First-principles data

formula, symmetry, theory, remark, reciprocal of the direction-averaged inverse hole effective mass [m0]
monoclinic ordered CuBS0.5Se1.5, C2, DFT-LDA, -, 0.334
tetragonal CsLiOsO4, I-4, GGA-PBEsol, doubtful, 8.283
hexagonal NaCuS, P63/mmc, TASK, -, 0.403
monoclinic Hg3S2Se, C2/c, r2SCAN+rVV10, doubtful, 0.743